{"formula": "NbGaBa2O6", "sg": "P4/mmm", "xc": "SG4", "calculated widest gap in the density of states around EF [eV]": 0.617, "calculated E_LUMO − E_HOMO [eV]": 0.617}